NaLi2CoF6 in R3, Zn substituting for Li (6-fold site), 1 in 8; PBEsol; total spin magnetic moment of the cell 11 μB; largest local spin magnetic moment μ_spin 2.982 μB
Pb6SSe3Te2 in C2/m; PET-OMat-S (machine-learned potential); formation energy from the elements -0.50 eV per atom